Calculated properties

| Crystal | Symmetry | System | Theory | γ_surf [J/m^2] |
|---|---|---|---|---|
| orthorhombic Ta2Ti2Pb4O13 (100) surface | C2221, no. 20 | - | r²SCAN | 0.7 |
| tetragonal Bi3In5O (100) surface | I4/mcm, no. 140 | - | r²SCAN+rVV10 | 0.5 |
| rhombohedral Nb3ZrC4 (01-18) surface | R-3m, no. 166 | - | r²SCAN | 1.6 |
| BiAsO4 | P21/c | (100) surface | r²SCAN | 0.5 |